Simulation summary

When Rb13Ba2Au5Br10 (space group I4) (far pair) is calculated with rev-vdW-DF2 (remark: doubtful: it includes the strain energy of another functional's geometry), the defect–defect interaction energy (negative if attractive) is 0.585 eV.
We ran r2SCAN on Ba4Te2PS7 (space group P1, #1) (widely separated impurity pair) (remark: doubtful: the reference from which the result counts may be unsound) and found that its defect–defect interaction energy (negative if attractive) is -2.341 eV.
We ran rMS-RPBEl on Ta3Re3S11Cl (space group P1, #1) (closely spaced dopants) (remark: doubtful: it includes the strain energy of another functional's geometry) and found that its defect–defect interaction energy (negative if attractive) is 0.830 eV.
When In4Al7GeAs10Sb2 (space group Pm, #6) (closely spaced dopants) is calculated with r2SCAN+D3(BJ)-ATM (remark: doubtful: it includes the strain energy of another functional's geometry), the defect–defect interaction energy (negative if attractive) is -0.127 eV.
When Cs7KCd4Pb4 (space group Cm, #8) (closely spaced dopants) is calculated with HSE06 (remark: doubtful), the defect–defect interaction energy (negative if attractive) is 0.045 eV.
When Nb9Pd25Au2 (space group Immm) (middle pair) is calculated with HSE06 (remark: doubtful: it includes the strain energy of another functional's geometry), the defect–defect interaction energy (negative if attractive) is -0.005 eV.
We ran r2SCAN on a sheet of Ge9S9AsSe8 (widely separated impurity pair) (remark: doubtful: the cells may differ in a second way, such as a distortion that only some of them made, so their differences needn't come from the stated change) and found that its defect–defect interaction energy (negative if attractive) is -1.252 eV.
When Zr4IrPt7Ag4 (space group C2/m, #12) (closely spaced dopants) is calculated with r2SCAN+SOC (remark: doubtful: it includes the strain energy of another functional's geometry), the defect–defect interaction energy (negative if attractive) is 0.003 eV.
We ran optB88-vdW on Y3MnAlPS6 (space group P1) (far pair) (remark: not the ground state; doubtful: it includes the strain energy of another functional's geometry) and found that its defect–defect interaction energy (negative if attractive) is -0.083 eV.
When Cu4Zn2Sn2SeS7 (space group P1, #1) (closely spaced dopants) is calculated with MS0 (remark: doubtful: it includes the strain energy of another functional's geometry), the defect–defect interaction energy (negative if attractive) is -0.024 eV.
We ran r2SCAN+SOC on Sr9YAg4Zn2 (space group P1) (close pair) (remark: doubtful: it includes the strain energy of another functional's geometry) and found that its defect–defect interaction energy (negative if attractive) is -0.272 eV.
We ran rVV10 on Co2S25 (space group P1, #1) (widely separated impurity pair) (remark: doubtful: the cell, or its vacuum, may be too small for this result) and found that its defect–defect interaction energy (negative if attractive) is -1.008 eV.
We ran PBEsol+D3(BJ) on Be2Cu4Sn2PS7 (space group Cm, #8) (widely separated impurity pair) (remark: doubtful: it includes the strain energy of another functional's geometry) and found that its defect–defect interaction energy (negative if attractive) is -0.001 eV.
When Nb8FeS9 (space group P1, #1) (mid pair) is calculated with r2SCAN+rVV10 (remark: doubtful: the cells may be in different spin or electronic states, so their differences needn't come from the stated change), the defect–defect interaction energy (negative if attractive) is 0.229 eV.
When Rh6Sn6SbS5 (space group P1, #1) (widely separated impurity pair) is calculated with r2SCAN (remark: doubtful), the defect–defect interaction energy (negative if attractive) is -0.175 eV.
When Cd9Se3Te5S (space group P3, #143) (widely separated impurity pair) is calculated with PET-OMAD-S (machine-learned potential), the defect–defect interaction energy (negative if attractive) is -0.036 eV.